r2SCAN meta-GGA predicts that ordered BaHf0.5Ti0.5O3 (space group #99) has a magnetic moment of 0.00 μB per atom.
r2SCAN meta-GGA gives AgVCl5 (space group #2) a magnetic moment of 0.14 μB per atom.